Relaxed structures from a DFT study of C on Si's site near the interface of nitrided SiO2 on the polar faces of 4H-SiC

They can include metastable forms and reference structures, such as a clean host or a free molecule. Learned potentials proposed many of the starting structures, and made any amorphous part.

A periodic cell (C84H3N13O62Si121), relaxed in r2SCAN:
283
Lattice="11.0972 0 0 -0.4268 11.089 0 -0.4669 -0.38 26.8402" pbc="T T T"
C 7.994 0.694 0.557
C 2.031 2.058 0.723
C 3.291 7.295 0.712
C 0.203 7.953 0.737
C 10.126 2.909 0.836
C 6.345 6.511 0.763
N 5.011 1.378 0.933
C 1.212 5.054 0.883
N 8.383 8.777 0.901
N 5.45 9.575 0.931
N 10.554 10.963 0.91
N 7.097 3.603 0.98
N 4.194 4.285 0.98
N 9.252 5.812 1.025
N 2.468 10.25 0.956
Si 5.042 7.857 1.298
Si 1.994 8.555 1.347
Si 7.152 10.017 1.304
Si 1.588 0.322 1.369
Si 9.723 1.091 1.353
Si 6.686 1.899 1.359
Si 3.761 2.588 1.369
Si 0.762 3.322 1.441
Si 8.778 4.121 1.448
Si 5.844 4.774 1.442
Si 2.945 5.516 1.436
Si 8.053 7.067 1.412
Si 10.028 9.307 1.359
Si 4.16 10.761 1.383
Si -0.16 6.249 1.488
C 6.709 1.856 3.248
C 5.005 7.792 3.211
C 1.955 8.513 3.24
C 1.593 0.38 3.256
C 9.639 0.943 3.291
C 3.713 2.592 3.264
C 0.723 3.316 3.304
C 8.836 4.05 3.311
C 5.855 4.826 3.307
C 2.877 5.569 3.303
C -0.137 6.315 3.334
C 7.977 7.041 3.285
C 9.983 9.376 3.303
C 7.316 10.078 3.268
C 4.178 10.731 3.264
C 8.834 10.489 3.846
Si 6.331 0.141 3.895
Si 3.304 0.869 3.901
Si 0.283 1.561 3.9
Si 8.407 2.297 3.905
Si 5.426 3.088 3.905
Si 2.445 3.822 3.92
Si 10.537 4.564 3.932
Si 7.558 5.309 3.929
Si 4.588 6.068 3.913
Si 1.58 6.795 3.916
Si 9.656 7.579 3.924
Si 6.74 8.314 3.876
Si 3.703 9.015 3.872
Si 0.677 9.77 3.893
C 8.834 10.484 5.564
C 6.276 0.142 5.787
C 3.292 0.873 5.792
C 0.306 1.604 5.782
C 8.406 2.35 5.789
C 5.431 3.092 5.792
C 2.446 3.833 5.8
C 10.547 4.567 5.807
C 7.556 5.32 5.807
C 4.58 6.062 5.797
C 1.585 6.792 5.803
C 9.681 7.533 5.8
C 6.696 8.276 5.774
C 3.71 9.004 5.776
C 0.73 9.741 5.779
Si 9.685 1.093 6.343
Si 1.584 0.371 6.404
Si 6.705 1.859 6.421
Si 3.727 2.6 6.414
Si 0.735 3.333 6.407
Si 8.831 4.08 6.407
Si 5.85 4.822 6.423
Si 2.874 5.563 6.416
Si -0.132 6.303 6.411
Si 7.976 7.045 6.423
Si 4.995 7.783 6.415
Si 2.006 8.515 6.421
Si 10.104 9.27 6.359
Si 7.145 10.002 6.355
Si 4.143 10.73 6.412
C 9.686 1.088 8.24
C 1.586 0.365 8.281
C 6.705 1.862 8.307
C 3.732 2.603 8.292
C 0.735 3.335 8.287
C 8.826 4.085 8.278
C 5.846 4.82 8.311
C 2.877 5.562 8.294
C -0.135 6.309 8.286
C 7.979 7.042 8.313
C 4.992 7.777 8.307
C 2.004 8.513 8.318
C 10.107 9.27 8.272
C 7.141 9.997 8.268
C 4.141 10.727 8.308
Si -0.119 -0.107 8.92
Si 7.988 0.625 8.92
Si 4.997 1.366 8.939
Si 2.034 2.079 8.888
Si 10.091 2.828 8.851
Si 7.13 3.592 8.936
Si 4.143 4.327 8.949
Si 1.162 5.095 8.889
Si 9.267 5.802 8.931
Si 6.271 6.546 8.944
Si 0.285 8.027 8.934
Si 8.412 8.774 8.926
Si 5.428 9.497 8.93
Si 3.286 7.28 8.954
Si 2.431 10.235 8.953
C 2.044 2.069 10.749
C 10.085 2.829 10.705
C -0.11 -0.098 10.83
C 7.988 0.631 10.821
C 4.992 1.366 10.834
C 7.137 3.597 10.83
C 1.163 5.106 10.751
C 9.271 5.799 10.833
C 6.274 6.544 10.839
C 0.276 8.021 10.85
C 8.414 8.779 10.824
C 5.418 9.486 10.836
C 4.145 4.328 10.858
C 3.278 7.271 10.862
C 2.424 10.229 10.864
Si 0.73 3.333 11.15
Si 9.708 1.141 11.432
Si 6.7 1.871 11.439
Si 8.865 4.061 11.435
Si 7.99 7.048 11.435
Si 1.589 0.394 11.499
Si 3.704 2.6 11.464
Si 5.864 4.822 11.48
Si 2.843 5.541 11.491
Si -0.123 6.278 11.486
Si 4.986 7.753 11.49
Si 1.982 8.496 11.485
Si 10.116 9.281 11.472
Si 7.121 9.999 11.45
Si 4.142 10.726 11.46
C 0.731 3.328 12.876
C 9.725 1.17 13.332
C 6.684 1.883 13.31
C 7.998 7.059 13.301
C 7.11 10.009 13.34
C 3.688 2.611 13.374
C 8.901 4.049 13.357
C 5.904 4.832 13.396
C 2.824 5.504 13.431
C -0.129 6.254 13.444
C 4.968 7.724 13.415
C 1.966 8.485 13.372
C 10.112 9.313 13.384
C 4.137 10.711 13.352
C 1.591 0.416 13.493
Si 6.255 0.159 13.947
Si 0.357 1.838 13.9
Si 8.406 2.358 13.927
Si 2.211 3.736 13.892
Si -0.376 4.383 13.902
Si 7.663 5.332 13.926
Si 3.682 8.983 13.931
Si 8.804 10.553 13.945
Si 3.334 0.887 14.009
Si 5.422 3.127 13.992
Si 9.676 7.585 13.959
Si 6.698 8.264 13.972
Si 4.551 5.964 14.058
Si 1.565 6.733 14.087
Si 0.717 9.744 14.072
C 0.733 3.3 15.198
O 7.954 5.455 15.542
H 6.711 8.258 15.453
O 3.639 0.967 15.635
O 8.39 2.191 15.568
O 3.486 8.943 15.556
O 8.555 10.738 15.583
N 6.302 0.408 15.694
O 4.552 5.681 15.701
N 9.505 7.78 15.673
N 5.376 3.104 15.755
N 0.736 9.432 15.823
N 1.631 6.798 15.87
Si 7.924 0.753 16.197
Si 5.058 1.464 16.298
H 0.719 3.274 16.287
Si 2.133 8.441 16.299
Si 8.987 6.325 16.437
Si 5.014 4.497 16.736
O 10.358 5.449 16.711
Si -0.623 8.782 16.704
Si 0.611 6.261 17.189
O 6.127 5.173 17.715
O 0.029 7.692 17.731
O 7.918 0.867 17.777
O 3.92 3.933 17.839
O 8.224 6.777 17.759
O 2.593 8.426 17.827
O 9.759 9.697 17.832
O 4.908 1.517 17.916
Si 6.874 6.351 18.529
O 1.155 5.662 18.62
O 5.953 7.676 18.695
O 0.278 0.657 18.833
Si 3.998 2.59 18.759
O 2.513 1.993 18.966
Si 10.009 10.475 19.224
Si 7.619 0.384 19.281
O 6.025 10.341 19.328
Si 2.467 8.857 19.364
O 2.073 10.425 19.375
Si 1.721 0.744 19.572
Si 5.534 8.837 19.747
O 9 -0.244 19.797
O 7.43 5.812 19.941
Si 0.673 6.384 20.036
O 3.945 8.777 20.003
O 7.406 1.733 20.142
O 10.131 6.223 20.117
O 1.429 7.841 20.1
O 4.622 2.8 20.226
O -0.378 9.813 20.564
Si 8.8 5.518 20.754
O 8.925 3.889 20.86
O 6.228 8.446 21.147
O 1.419 0.868 21.174
Si 7.916 2.708 21.344
O 1.164 5.668 21.412
Si 5.127 2.614 21.748
Si 0.21 10.677 21.831
O 6.546 3.386 21.907
O 5.443 1.073 22.164
O 8.57 6.121 22.228
O 7.597 10.422 22.165
O 8.646 1.836 22.503
Si 6.609 9.201 22.508
O 10.526 0.05 22.776
O 3.985 3.119 22.76
O 1.263 9.908 22.798
Si 8.97 0.328 23.006
Si 1.278 5.782 23.016
O 5.313 9.804 23.257
Si 5.283 0.233 23.541
O 1.825 4.367 23.545
Si 7.722 6.599 23.496
O 2.338 6.919 23.459
O 7.345 8.156 23.453
O 6.378 5.709 23.664
O -0.101 6.12 23.781
O 3.721 0.225 23.872
Si 3.179 3.662 24.041
Si 2.035 10.36 24.158
O 8.625 0.006 24.573
O 4.58 7.321 24.717
O 6.142 0.857 24.788
O 4.185 4.686 24.787
Si 5.287 5.863 24.837
O 8.615 6.505 24.82
Si 2.982 7.526 24.803
O 2.569 9.062 24.935
O 1.504 0.132 25.127
O 2.644 2.534 25.072
Si 10.106 6.043 25.133
O -0.058 2.156 25.226
O 8.268 2.357 25.367
Si 7.604 0.851 25.523
O 9.973 4.458 25.505
Si 1.423 1.651 25.688
Si 9.729 2.893 25.851
O 2.508 6.714 26.136
O 6.127 5.856 26.212
O -0.346 7.166 26.158
H 0.784 4.682 26.633

A periodic cell (C84H3N13O62Si121, charge +1, net moment 1 μB), relaxed in r2SCAN:
283
Lattice="11.0972 0 0 -0.4268 11.089 0 -0.4669 -0.38 26.8402" pbc="T T T"
C 8.012 0.716 0.551
C 2.034 2.074 0.714
C 3.299 7.319 0.708
C 0.209 7.984 0.744
C 10.147 2.973 0.779
C 6.352 6.519 0.762
N 5.023 1.389 0.934
C 1.227 5.088 0.866
N 8.388 8.786 0.894
N 10.553 10.976 0.927
N 7.105 3.615 0.98
N 4.2 4.298 0.98
N 9.262 5.84 1.014
N 5.477 9.594 0.951
N 2.483 10.268 0.965
Si 9.749 1.166 1.278
Si 5.052 7.869 1.289
Si 2.001 8.577 1.349
Si 7.177 10.027 1.289
Si 1.599 0.338 1.364
Si 6.698 1.91 1.351
Si 3.767 2.6 1.36
Si 0.778 3.357 1.416
Si 8.787 4.149 1.424
Si 5.849 4.782 1.44
Si 2.958 5.537 1.428
Si 8.056 7.076 1.402
Si 10.016 9.327 1.354
Si 4.175 10.778 1.387
Si -0.149 6.27 1.472
C 9.748 1.346 3.137
C 6.727 1.849 3.244
C 4.999 7.794 3.208
C 1.943 8.53 3.246
C 1.592 0.385 3.255
C 3.72 2.595 3.26
C 0.764 3.37 3.286
C 8.836 4.111 3.295
C 5.856 4.826 3.307
C 2.888 5.588 3.297
C -0.124 6.322 3.325
C 7.974 7.051 3.284
C 9.934 9.373 3.344
C 7.362 10.052 3.313
C 4.198 10.734 3.272
Si 6.346 0.141 3.926
Si 3.314 0.871 3.904
Si 0.337 1.629 3.881
Si 8.4 2.376 3.888
Si 5.429 3.084 3.904
Si 2.469 3.845 3.916
Si 10.549 4.576 3.926
Si 7.55 5.322 3.929
Si 4.589 6.066 3.916
Si 1.589 6.805 3.92
Si 9.656 7.518 3.945
Si 6.708 8.263 3.901
Si 3.7 9.023 3.879
Si 0.671 9.781 3.923
C 8.739 10.091 4.005
C 8.811 10.377 5.53
C 6.275 0.135 5.803
C 3.294 0.868 5.793
C 0.305 1.591 5.761
C 8.409 2.335 5.769
C 5.435 3.084 5.79
C 2.45 3.827 5.796
C 10.551 4.558 5.8
C 7.558 5.31 5.805
C 4.579 6.052 5.798
C 1.588 6.786 5.805
C 9.685 7.508 5.806
C 6.686 8.254 5.784
C 3.711 8.998 5.78
C 0.732 9.734 5.795
Si 9.688 1.081 6.313
Si 1.589 0.367 6.411
Si 6.706 1.856 6.428
Si 3.73 2.595 6.419
Si 0.738 3.325 6.408
Si 8.838 4.071 6.409
Si 5.851 4.813 6.43
Si 2.875 5.553 6.423
Si -0.12 6.285 6.423
Si 7.976 7.028 6.442
Si 4.983 7.768 6.431
Si 2.013 8.504 6.435
Si 10.13 9.231 6.393
Si 7.109 9.978 6.388
Si 4.137 10.723 6.425
C 9.683 1.061 8.21
C 1.587 0.357 8.281
C 6.708 1.853 8.307
C 3.734 2.594 8.292
C 0.737 3.321 8.281
C 8.828 4.072 8.274
C 5.848 4.81 8.312
C 2.877 5.551 8.297
C -0.133 6.295 8.29
C 7.98 7.028 8.319
C 4.99 7.765 8.314
C 2.006 8.502 8.324
C 10.108 9.252 8.281
C 7.139 9.981 8.277
C 4.141 10.718 8.313
Si 10.093 2.812 8.843
Si -0.116 -0.12 8.923
Si 7.987 0.614 8.922
Si 4.998 1.357 8.946
Si 2.037 2.069 8.894
Si 7.131 3.582 8.942
Si 1.164 5.081 8.897
Si 9.27 5.787 8.94
Si 0.291 8.01 8.949
Si 8.412 8.757 8.94
Si 5.421 9.484 8.944
Si 4.144 4.317 8.957
Si 6.269 6.533 8.954
Si 3.286 7.267 8.967
Si 2.431 10.226 8.963
C 2.046 2.058 10.75
C 10.086 2.813 10.696
C -0.11 -0.11 10.827
C 7.99 0.62 10.819
C 4.993 1.357 10.835
C 7.138 3.586 10.83
C 1.165 5.094 10.753
C 9.273 5.786 10.835
C 6.275 6.534 10.843
C 8.415 8.768 10.829
C 5.418 9.475 10.841
C 4.147 4.318 10.86
C 3.279 7.26 10.867
C 0.277 8.009 10.855
C 2.424 10.219 10.867
Si 0.73 3.32 11.153
Si 9.71 1.128 11.435
Si 6.702 1.861 11.444
Si 8.867 4.048 11.438
Si 7.991 7.035 11.443
Si 1.589 0.384 11.506
Si 3.705 2.59 11.471
Si 5.866 4.811 11.488
Si 2.844 5.529 11.5
Si -0.121 6.265 11.495
Si 4.987 7.742 11.5
Si 1.983 8.486 11.494
Si 10.118 9.271 11.479
Si 7.122 9.989 11.458
Si 4.142 10.717 11.468
C 0.73 3.317 12.877
C 9.725 1.16 13.331
C 6.685 1.874 13.311
C 8 7.049 13.305
C 7.111 10 13.342
C 3.689 2.602 13.376
C 8.903 4.039 13.355
C 5.906 4.823 13.397
C 2.825 5.493 13.434
C -0.128 6.244 13.447
C 4.969 7.715 13.417
C 1.967 8.476 13.375
C 10.113 9.304 13.386
C 4.138 10.703 13.356
C 1.592 0.407 13.494
Si 0.357 1.828 13.904
Si 8.407 2.348 13.928
Si 2.211 3.725 13.895
Si -0.375 4.373 13.908
Si 7.665 5.321 13.931
Si 3.684 8.975 13.936
Si 6.256 0.151 13.955
Si 3.335 0.879 14.015
Si 5.424 3.12 13.998
Si 9.678 7.576 13.966
Si 6.7 8.255 13.978
Si 8.805 10.545 13.95
Si 4.553 5.955 14.062
Si 1.567 6.724 14.095
Si 0.718 9.735 14.078
C 0.732 3.289 15.199
O 7.961 5.444 15.544
H 6.711 8.25 15.458
O 3.642 0.962 15.638
O 8.394 2.185 15.566
O 3.488 8.937 15.558
O 8.556 10.733 15.584
N 6.304 0.405 15.697
O 4.558 5.679 15.701
N 9.507 7.774 15.676
N 5.379 3.1 15.757
N 0.738 9.425 15.824
N 1.634 6.791 15.872
Si 7.927 0.751 16.202
Si 5.06 1.461 16.304
H 0.718 3.264 16.288
Si 2.136 8.435 16.304
Si 8.991 6.317 16.442
Si 5.018 4.496 16.741
O 10.363 5.443 16.712
Si -0.622 8.778 16.708
Si 0.615 6.256 17.195
O 6.129 5.174 17.721
O 0.032 7.687 17.732
O 7.924 0.873 17.779
O 3.917 3.935 17.833
O 8.225 6.773 17.76
O 2.598 8.418 17.829
O 9.762 9.696 17.833
O 4.908 1.52 17.92
Si 6.873 6.357 18.532
O 1.161 5.663 18.626
O 5.953 7.683 18.692
O 0.273 0.662 18.836
Si 3.995 2.595 18.758
O 2.511 1.998 18.963
Si 10.008 10.477 19.225
Si 7.621 0.39 19.283
O 6.023 10.351 19.324
Si 2.469 8.863 19.363
O 2.069 10.429 19.36
Si 1.72 0.748 19.567
Si 5.533 8.847 19.741
O 8.998 -0.246 19.799
O 7.431 5.83 19.949
Si 0.68 6.392 20.037
O 3.945 8.789 20.004
O 7.41 1.739 20.145
O 10.138 6.232 20.122
O 1.43 7.85 20.101
O 4.619 2.817 20.224
O -0.377 9.814 20.564
Si 8.804 5.531 20.754
O 8.927 3.903 20.858
O 6.227 8.461 21.144
O 1.428 0.867 21.172
Si 7.918 2.722 21.339
O 1.178 5.682 21.416
Si 5.126 2.637 21.744
Si 0.213 10.68 21.826
O 6.549 3.401 21.905
O 5.434 1.095 22.165
O 8.58 6.133 22.233
O 7.586 10.449 22.165
O 8.653 1.856 22.503
Si 6.602 9.222 22.5
O 10.529 0.057 22.771
O 3.986 3.153 22.757
O 1.263 9.915 22.804
Si 8.976 0.345 22.993
Si 1.3 5.816 23.014
O 5.306 9.822 23.256
O 7.341 8.181 23.448
Si 5.278 0.252 23.535
Si 7.727 6.627 23.488
O 2.385 6.934 23.454
O 1.82 4.399 23.57
O 6.385 5.733 23.67
O -0.071 6.201 23.779
O 3.719 0.246 23.881
Si 3.183 3.69 24.039
Si 2.036 10.374 24.157
O 8.638 0.032 24.57
O 6.143 0.877 24.785
O 4.189 4.711 24.795
Si 5.298 5.88 24.842
O 8.623 6.555 24.816
O 4.599 7.345 24.77
Si 2.998 7.549 24.806
O 2.575 9.082 24.944
O 1.504 0.146 25.132
O 2.657 2.555 25.073
Si 10.118 6.101 25.113
O -0.045 2.188 25.201
O 8.273 2.391 25.351
Si 7.61 0.883 25.497
O 9.993 4.509 25.465
Si 1.431 1.672 25.669
Si 9.742 2.947 25.798
O 2.499 6.742 26.14
O 6.145 5.848 26.219
O -0.351 7.214 26.168
H 0.799 4.722 26.615

A periodic cell (C84H3N13O62Si121, charge +1, net moment 1 μB), relaxed in r2SCAN:
283
Lattice="11.0972 0 0 -0.4268 11.089 0 -0.4669 -0.38 26.8402" pbc="T T T"
C 7.978 0.68 0.55
C 2.019 2.056 0.72
C 3.254 7.279 0.693
C 0.174 7.952 0.745
C 10.11 2.892 0.844
C 6.33 6.506 0.75
N 5.379 9.552 0.845
N 4.997 1.371 0.928
C 1.189 5.049 0.885
N 8.37 8.782 0.903
N 2.433 10.243 0.944
N 10.544 10.962 0.902
N 7.084 3.594 0.981
N 4.18 4.282 0.978
N 9.234 5.801 1.034
Si 7.082 9.995 1.217
Si 9.715 1.072 1.341
Si 6.673 1.89 1.349
Si 5.003 7.836 1.261
Si 1.969 8.547 1.333
Si 10.008 9.323 1.348
Si 1.576 0.325 1.354
Si 3.749 2.586 1.361
Si 0.749 3.316 1.435
Si 8.763 4.108 1.448
Si 5.831 4.769 1.434
Si 2.924 5.507 1.429
Si 8.038 7.061 1.406
Si 4.123 10.753 1.35
Si -0.181 6.244 1.49
C 6.937 9.966 3.102
C 6.711 1.844 3.242
C 4.956 7.756 3.185
C 1.946 8.502 3.231
C 4.117 10.729 3.242
C 1.58 0.386 3.252
C 9.664 0.903 3.327
C 3.711 2.592 3.26
C 0.721 3.327 3.302
C 8.833 4.032 3.314
C 5.851 4.824 3.302
C 2.858 5.56 3.297
C -0.155 6.326 3.339
C 7.972 7.048 3.28
C 9.982 9.425 3.339
Si 6.252 0.149 3.873
Si 3.289 0.878 3.896
Si 0.328 1.596 3.92
Si 8.403 2.285 3.93
Si 5.427 3.089 3.902
Si 2.446 3.824 3.921
Si 10.528 4.568 3.938
Si 7.555 5.303 3.929
Si 4.566 6.05 3.906
Si 1.57 6.787 3.92
Si 6.676 8.267 3.851
Si 3.691 9.005 3.863
Si 0.733 9.775 3.909
Si 9.645 7.586 3.95
C 9.214 10.592 3.998
C 8.933 10.513 5.526
C 6.707 8.28 5.749
C 6.288 0.142 5.763
C 3.301 0.874 5.786
C 0.324 1.617 5.788
C 8.411 2.353 5.801
C 5.437 3.092 5.788
C 2.454 3.837 5.799
C 10.55 4.569 5.81
C 7.56 5.322 5.804
C 4.585 6.064 5.79
C 1.589 6.792 5.803
C 9.686 7.533 5.813
C 3.718 9.003 5.766
C 0.751 9.741 5.782
Si 7.152 10.003 6.325
Si 1.599 0.375 6.418
Si 9.705 1.131 6.371
Si 6.707 1.862 6.425
Si 3.734 2.603 6.417
Si 0.748 3.347 6.42
Si 8.835 4.089 6.417
Si 5.854 4.823 6.426
Si 2.882 5.566 6.421
Si -0.123 6.3 6.422
Si 7.978 7.044 6.427
Si 5.001 7.784 6.414
Si 2.023 8.507 6.431
Si 10.14 9.249 6.389
Si 4.15 10.726 6.411
C 9.7 1.093 8.246
C 7.166 10.003 8.236
C 1.598 0.368 8.285
C 6.712 1.862 8.304
C 3.741 2.605 8.29
C 0.746 3.34 8.291
C 8.834 4.089 8.281
C 5.854 4.822 8.309
C 2.886 5.565 8.295
C -0.127 6.311 8.29
C 7.986 7.045 8.309
C 5.004 7.78 8.3
C 2.017 8.514 8.319
C 10.123 9.273 8.278
C 4.153 10.729 8.3
Si -0.105 -0.103 8.932
Si 7.998 0.63 8.92
Si 5.005 1.368 8.943
Si 2.045 2.084 8.896
Si 10.102 2.838 8.862
Si 7.137 3.594 8.941
Si 1.173 5.099 8.899
Si 9.275 5.806 8.939
Si 6.279 6.547 8.947
Si 0.3 8.025 8.947
Si 8.423 8.774 8.927
Si 5.442 9.499 8.922
Si 4.152 4.329 8.954
Si 3.299 7.282 8.96
Si 2.444 10.236 8.959
C 10.094 2.833 10.709
C -0.1 -0.096 10.832
C 7.998 0.633 10.816
C 5.001 1.368 10.832
C 2.053 2.071 10.752
C 7.145 3.598 10.829
C 1.173 5.11 10.755
C 9.279 5.802 10.835
C 6.283 6.546 10.837
C 8.424 8.783 10.819
C 5.432 9.489 10.826
C 4.154 4.33 10.858
C 3.289 7.274 10.861
C 0.286 8.023 10.852
C 2.435 10.231 10.864
Si 0.74 3.336 11.158
Si 9.718 1.143 11.438
Si 6.709 1.873 11.443
Si 8.873 4.064 11.442
Si 7.998 7.051 11.439
Si 1.599 0.396 11.507
Si 3.713 2.603 11.47
Si 5.873 4.824 11.485
Si 2.853 5.543 11.498
Si -0.114 6.28 11.495
Si 4.997 7.756 11.492
Si 1.993 8.498 11.491
Si 10.126 9.284 11.478
Si 7.131 10.002 11.453
Si 4.154 10.727 11.462
C 0.74 3.331 12.881
C 9.733 1.172 13.333
C 6.693 1.885 13.309
C 8.006 7.062 13.301
C 7.119 10.011 13.337
C 3.697 2.612 13.374
C 8.909 4.052 13.359
C 5.912 4.834 13.395
C 2.832 5.506 13.432
C -0.121 6.256 13.446
C 4.977 7.727 13.413
C 1.974 8.487 13.373
C 10.12 9.315 13.385
C 4.147 10.712 13.35
C 1.6 0.418 13.493
Si 0.366 1.84 13.905
Si 8.414 2.36 13.931
Si 2.22 3.738 13.897
Si -0.367 4.386 13.91
Si 7.67 5.335 13.929
Si 3.691 8.985 13.934
Si 8.812 10.556 13.949
Si 6.264 0.161 13.951
Si 3.343 0.888 14.011
Si 5.431 3.129 13.996
Si 9.683 7.587 13.964
Si 6.707 8.267 13.974
Si 4.56 5.966 14.06
Si 1.574 6.735 14.093
Si 0.725 9.745 14.077
C 0.742 3.301 15.202
O 7.959 5.459 15.542
H 6.718 8.264 15.454
O 3.648 0.967 15.634
O 8.398 2.192 15.569
O 3.493 8.944 15.557
O 8.562 10.74 15.583
N 6.31 0.411 15.693
O 4.558 5.682 15.699
N 9.508 7.784 15.674
N 5.384 3.105 15.755
N 0.743 9.432 15.823
N 1.639 6.799 15.87
Si 7.932 0.755 16.202
Si 5.065 1.465 16.301
H 0.727 3.275 16.291
Si 2.141 8.442 16.305
Si 8.991 6.328 16.441
Si 5.018 4.498 16.739
O 10.364 5.452 16.704
Si -0.618 8.785 16.707
Si 0.616 6.261 17.19
O 6.131 5.175 17.715
O 0.035 7.693 17.73
O 7.921 0.869 17.781
O 3.922 3.932 17.835
O 8.227 6.778 17.762
O 2.6 8.423 17.831
O 9.761 9.699 17.832
O 4.913 1.519 17.917
Si 6.875 6.354 18.529
O 1.155 5.661 18.621
O 5.954 7.679 18.692
O 0.278 0.657 18.836
Si 3.999 2.59 18.758
O 2.516 1.99 18.966
Si 10.008 10.475 19.225
Si 7.62 0.384 19.285
O 6.024 10.343 19.331
Si 2.469 8.855 19.369
O 2.072 10.422 19.375
Si 1.723 0.743 19.573
Si 5.534 8.838 19.747
O 9 -0.245 19.802
O 7.426 5.816 19.943
Si 0.67 6.384 20.035
O 3.946 8.777 20.01
O 7.406 1.732 20.149
O 10.127 6.226 20.114
O 1.431 7.838 20.103
O 4.623 2.804 20.226
O -0.38 9.808 20.563
Si 8.798 5.522 20.752
O 8.921 3.894 20.866
O 6.231 8.445 21.147
O 1.422 0.863 21.177
Si 7.915 2.711 21.347
O 1.15 5.664 21.414
Si 5.124 2.614 21.747
Si 0.208 10.673 21.827
O 6.543 3.382 21.917
O 5.43 1.07 22.165
O 8.569 6.128 22.228
O 7.587 10.43 22.171
O 8.647 1.841 22.51
Si 6.603 9.202 22.506
O 10.526 0.046 22.776
O 3.981 3.119 22.761
O 1.256 9.902 22.8
Si 8.971 0.331 23
Si 1.271 5.779 23.014
O 5.303 9.798 23.257
Si 5.271 0.227 23.535
Si 7.711 6.604 23.487
O 2.339 6.914 23.451
O 7.339 8.163 23.46
O 1.814 4.366 23.552
O 6.36 5.721 23.654
O -0.101 6.124 23.797
O 3.713 0.219 23.886
Si 3.172 3.661 24.036
Si 2.024 10.354 24.158
O 8.631 0.015 24.575
O 6.132 0.85 24.789
O 4.176 4.683 24.793
Si 5.278 5.859 24.833
O 8.597 6.495 24.819
O 4.564 7.317 24.758
Si 2.964 7.52 24.8
O 2.548 9.056 24.945
O 1.494 0.128 25.132
O 2.637 2.535 25.076
Si 10.089 6.043 25.131
O -0.07 2.155 25.23
O 8.25 2.365 25.376
Si 7.596 0.856 25.506
O 9.962 4.459 25.523
Si 1.415 1.65 25.676
Si 9.716 2.892 25.848
O 2.459 6.702 26.125
O 6.129 5.838 26.207
O -0.387 7.175 26.171
H 0.758 4.682 26.634
